Simulation summary

## ErHPo in P-6m2
r²SCAN results
remark: 4f levels left out
calculated band gap: 1.83 eV

## neodymium rhodium antimonide Nd3Rh7Sb4 in C2/m, (100) slab
r²SCAN results
workfunction: 3.87 eV

## ScInS3 in Fddd, (100) surface
r²SCAN results
E_vac − E_VBM: 6.13 eV

## GdNi3 in R-3m
r²SCAN results
ΔH_f: -0.32 eV/atom